Simulation summary

At the r2SCAN+rVV10 on rescaled r2SCAN geometries level, O bound to the C vacancy in NbC (niobium(IV) carbide) [No. 225] (O coordinated by 6 Nb) (remark: not checked against measurements) shows a ZPE-uncorrected E_bind(O_i–vacancy) with attraction taken as positive of 4.65 eV and a zero-point-corrected vacancy binding energy E_bind of interstitial O (ZPE from r2SCAN, positive when binding is favorable) of 4.66 eV.
According to r2SCAN+rVV10 on rescaled r2SCAN geometries, O bound to the Ta vacancy in Ta4N5 [No. 87] (3 Ta and 1 N around the O atom, N of the host moved out of lattice position) (remark: not checked against measurements) has a ZPE-uncorrected E_bind(O_i–vacancy) with attraction taken as positive of 0.67 eV and a zero-point-corrected vacancy binding energy E_bind of interstitial O (ZPE from r2SCAN, positive when binding is favorable) of 0.70 eV.
At the r2SCAN+rVV10 on rescaled r2SCAN geometries level, O bound to the Zr vacancy in ZrB2 (zirconium boride) [No. 191] (O coordinated by 2 B) (remark: not checked against measurements) shows a ZPE-uncorrected E_bind(O_i–vacancy) with attraction taken as positive of 1.74 eV and a zero-point-corrected vacancy binding energy E_bind of interstitial O (ZPE from r2SCAN, positive when binding is favorable) of 1.76 eV.
At the r2SCAN+rVV10 on rescaled r2SCAN geometries level, O trapped at a vacancy of Si in NiSi2 [Fm-3m] (O next to 1 Si and 2 Ni) (remark: not checked against measurements) shows a ZPE-uncorrected E_bind(O_i–vacancy) with attraction taken as positive of 0.27 eV and a zero-point-corrected vacancy binding energy E_bind of interstitial O (ZPE from r2SCAN, positive when binding is favorable) of 0.30 eV.